Simulation summary

Compound & Symmetry & Case & Theory & Remark & Result \\
\hline
CdZn2Te3 & Cc & -1.5% biaxial strain in the (001) plane & SevenNet-l3i5+D3(BJ) (machine-learned potential) & - & energy relative to the unstrained cell 3.714 meV/atom; mean in-plane stress, positive in tension -1.326 GPa \\
BC8 Si & - & uniaxial ε_[111] = +2.4%, ε$_⊥$ = 0 & vdW-DF3-opt1 & - & energy relative to the unstrained cell 5.544 meV/atom; uniaxial stress, positive in tension 4.000 GPa \\
orthorhombic Br$_4$ClILa$_2$ & #38 & +2.4% shear, axes [010] and [100] & DFT (r2SCAN) & - & energy relative to the unstrained cell 1.122 meV/atom; shear stress 0.440 GPa \\
tetragonal BaCa$_2$OSb$_2$Sr & #107 & (001) biaxial strain, ε = -2.4% & DFT-PBEsol & - & energy relative to the unstrained cell 11.51 meV/atom; mean in-plane stress, positive in tension -2.814 GPa \\
InSb & - & (111) biaxial strain, ε = +3% & DFT (r2SCAN) & - & energy relative to the unstrained cell 16.74 meV/atom; mean in-plane stress, positive in tension 2.468 GPa \\
GeSi10C & P3m1 & -0.75% biaxial strain in the (11-20) plane & DFT-PBEsol & - & energy relative to the unstrained cell 1.239 meV/atom; mean in-plane stress, positive in tension -1.529 GPa \\
tetragonal Hf$_2$Si & #140 & -2% strain applied along the [110] axis & PET-MAD-S 1.6 (machine-learned potential) & - & energy relative to the unstrained cell 5.113 meV/atom; uniaxial stress, positive in tension -4.347 GPa \\
tetragonal Al$_3$AsP$_2$ & #119 & (110) in-plane biaxial strain of +1%, no out-of-plane cell relaxation & DFT-PBEsol & - & energy relative to the unstrained cell 2.278 meV/atom; mean in-plane stress, positive in tension 1.758 GPa \\
L12 AgPd$_3$ & - & (001) in-plane biaxial strain of -2.25%, no out-of-plane cell relaxation & MACE-MPA-0 (machine-learned potential) & - & energy relative to the unstrained cell 14.92 meV/atom; mean in-plane stress, positive in tension -7.113 GPa \\
wurtzite GaN & P63mc & +2.4% uniaxial strain along [1-100] & DFT (r2SCAN) & - & energy relative to the unstrained cell 5.922 meV/atom; uniaxial stress, positive in tension 7.151 GPa \\
laitakarite (Bi$_4$Se$_3$) & - & -1.5% strain applied along the [1-100] axis & MACE-MPA-0+D3(BJ) (machine-learned potential) & - & energy relative to the unstrained cell 0.698 meV/atom; uniaxial stress, positive in tension -0.479 GPa \\
cubic F$_3$RbTa & #221 & (001) biaxial strain, ε = -2.25% & r²SCAN+SOC & doubtful & energy relative to the unstrained cell 7.468 meV/atom \\
trigonal AlO$_3$Y & #156 & (0001) biaxial strain, ε = -1% & DFT (r2SCAN) & - & energy relative to the unstrained cell 2.582 meV/atom; mean in-plane stress, positive in tension -3.300 GPa \\
rhombohedral AcKSe$_2$ & #166 & (0001) biaxial strain, ε = -3% & optB88-vdW & - & energy relative to the unstrained cell 13.93 meV/atom; mean in-plane stress, positive in tension -2.213 GPa \\
trigonal MoV$_5$ & #164 & (0001) biaxial strain, ε = -1.2% & PET-OMAD-S (machine-learned potential) & - & energy relative to the unstrained cell 0.931 meV/atom; mean in-plane stress, positive in tension -0.950 GPa \\
InSbS3 & Cmc21 & +1.2% uniaxial strain along [010] & PET-OMat-S+D3(BJ) (machine-learned potential) & - & energy relative to the unstrained cell 0.390 meV/atom; uniaxial stress, positive in tension 0.428 GPa \\